Calculated properties

Rb$_3$Ac$_3$PuO$_8$ (R$\bar{3}$m, No. 166) was studied in r2SCAN+U, where its saturation magnetisation μ_0M_s equals 0.14 T.
Within r²SCAN, YRuZn (Imma, No. 74) is found to have a saturation magnetisation μ_0M_s of 0.11 T and a degree of spin polarisation at the Fermi energy of -10 %.
Hf$_3$Co$_7$Ni$_2$ (R$\bar{3}$m, No. 166) was studied in r²SCAN, where its saturation magnetisation μ_0M_s equals 0.65 T and its degree of spin polarisation at the Fermi energy equals -22 %.
Within r2SCAN+U+rVV10, In$_2$VBr$_4$ (Pbam, No. 55) is found to have a saturation magnetisation μ_0M_s of 0.17 T.
Within r2SCAN+rVV10, RbNpSeS (R3m, No. 160) is found to have a saturation magnetisation μ_0M_s of 0.38 T.
La12MgIn3 (P4/mmm) was studied in r²SCAN, where its saturation magnetisation μ_0M_s equals 0.010 T and its degree of spin polarisation at the Fermi energy equals 6 %.
Within r²SCAN, YScMg3 (P-1) is found to have a saturation magnetisation μ_0M_s of 0.046 T and a degree of spin polarisation at the Fermi energy of 7 %.
Within r2SCAN+rVV10, LiCeI$_4$ (P2/m, No. 10) is found to have a saturation magnetisation μ_0M_s of 0.050 T.
Within r2SCAN+U, LiScVCl6 (P-31c) is found to have a saturation magnetisation μ_0M_s of 0.18 T.
Within r2SCAN+rVV10, Eu(OH)Br·2H$_2$O (P4/nmm, No. 129) is found to have a saturation magnetisation μ_0M_s of 0.76 T.
Within r2SCAN+U, Ca$_2$FeTa$_2$O$_8$ (C2/c, No. 15) is found to have a saturation magnetisation μ_0M_s of 0.29 T.
Cs2LiAmCl6 (Fm-3m) was studied in r2SCAN+rVV10, where its saturation magnetisation μ_0M_s equals 0.24 T.